When a beryllium–oxygen divacancy in wurtzite beryllia (space group P63mc, no. 186) (lowest-energy configuration for each charge state) is calculated with DFT-HSE06 (remark: its two charges lie on unlike sites or axes; not checked against measurements), the transition level ε(-/2-) measured from the VBM is 5.86 eV, the pressure coefficient of the (-1/-2) charge transition level with respect to the valence band edge is -3 meV/GPa and the pressure dependence of the (-1/-2) level depth below E_C, d(E_C − E_T)/dP is 53 meV/GPa.

When a 4-atom Ru cluster on monolayer WS2 (lowest form found, unreacted with the surface) is calculated with HSE06+D3(BJ)//r2SCAN+rVV10 (remark: the same calculation in r2SCAN+rVV10 missed its lab check; rests on an intact structure that is metastable against reacting with the surface), the E_frag (2 + 2 atoms, fragments adsorbed) is 2.33 eV.